Calculations on AlLi2Si (F-43m) with r²SCAN yield a density of 1.92 g/cm³, an energy above competing phases of 213 meV/atom, a cohesive energy of 2.90 eV/atom and a states at Fermi level of 0.57 per eV per atom.

Calculations on NiTa5H4 (P-4m2) with r²SCAN yield a density of 14.43 g/cm³, an energy above competing phases of 124 meV/atom, a cohesive energy of 5.48 eV/atom and a states at Fermi level of 0.50 per eV per atom.

With r²SCAN, we obtain for BiGaP2O8 (C2) a density of 4.29 g/cm³, an energy above competing phases of 61 meV/atom and a cohesive energy of 5.02 eV/atom.

Calculations on Al4GaZr2Li (P4/mmm) with r²SCAN yield a density of 4.48 g/cm³, a cohesive energy of 4.25 eV/atom and a states at Fermi level of 0.235 per eV per atom.

With PBE, we obtain for Mg2Zr3Bi3 (P63/mcm) a density of 8.03 g/cm³, an energy above competing phases of 174 meV/atom, a cohesive energy of 3.77 eV/atom and a states at Fermi level of 0.85 per eV per atom.

With r²SCAN, we obtain for BaNH (I4mm) a density of 4.84 g/cm³, an energy above competing phases of -81 meV/atom and a cohesive energy of 3.79 eV/atom.

With r²SCAN, we obtain for NiSiSe (P2_13) a density of 5.96 g/cm³ and a cohesive energy of 4.24 eV/atom.

With rev-vdW-DF2, we obtain for ZrBr2 (R3m) a density of 5.62 g/cm³ and an energy above competing phases of -77 meV/atom. In experiments on ZrBr2 (phase not stated), the density is 5 g/cm³.

With PBEsol, we obtain for TlAg2Ba (C2/m) a density of 8.27 g/cm³ and a states at Fermi level of 0.48 per eV per atom.

With r2SCAN+rVV10, we obtain for Cd2BaSb2 (P-3m1) a density of 6.26 g/cm³, an energy above competing phases of -58 meV/atom and a cohesive energy of 2.78 eV/atom.

With r²SCAN, we obtain for rock-salt ZnO (Fm-3m) a density of 6.96 g/cm³ and a cohesive energy of 3.69 eV/atom. As measured, it has a density of 6.91 g/cm³ (rock salt). As measured, ZnO (P63mc) has a cohesive energy of 728.18 kJ/mol (atomisation enthalpy at 298 K).

With r²SCAN, we obtain for Sc3LuCs4O8 (P6_3/mmc) a density of 6.09 g/cm³, an energy above competing phases of 96 meV/atom and a cohesive energy of 5.43 eV/atom.

Calculations on SnNbO3Cl (Cc) with r²SCAN yield a density of 4.69 g/cm³, an energy above competing phases of 93 meV/atom and a cohesive energy of 5.36 eV/atom.

Calculations on Bi4Pd3Rb (P-3m1) with r²SCAN yield a density of 9.25 g/cm³, a cohesive energy of 3.08 eV/atom and a states at Fermi level of 0.457 per eV per atom.

Calculations on wurtzite BP (P6_3mc) with r²SCAN yield a density of 2.97 g/cm³, an energy above competing phases of 14 meV/atom and a cohesive energy of 5.26 eV/atom. Experiment gives BP (F-43m) a density of 2.89 g/cm³ and a cohesive energy of 984 kJ/mol (heats of formation).

With r²SCAN, we obtain for Al2Pd2Ca (I4/mmm) a density of 5.31 g/cm³, a cohesive energy of 4.24 eV/atom and a states at Fermi level of 0.52 per eV per atom.